Computed values

| Formula | Symmetry | Functional | Remark | Result |
|---|---|---|---|---|
| zircon ErO4V | - | HSE06 | 4f levels left out | calculated Eg 4.6 eV |
| CMoNb | Fdd2, no. 43 | r2SCAN with the coupling to phonons | - | Sommerfeld constant from r2SCAN with any spin-orbit coupling correction included 4.65 mJ/(mol K²) |